First-principles data

1. rock-salt SrTe: PET-OMAD-S (machine-learned potential) G_VRH 20.37 GPa, isotropic Young's modulus in the Voigt–Reuss–Hill (VRH) scheme 50.55 GPa, elastic stiffness constant C11 80.71 GPa, elastic stiffness constant C12 8.36 GPa, elastic stiffness constant C44 13.60 GPa, Poisson's ratio (Hill) 0.241